r2SCAN run on Y3FeCo6Ni2 (space group R-3m) finished: first-neighbor distance r(Co–Ni) = 2.44 angstrom, first-neighbor distance r(Fe–Co) = 2.53 angstrom, first-neighbor distance r(Y–Co) = 2.86 angstrom, first-neighbor distance r(Y–Ni) = 2.88 angstrom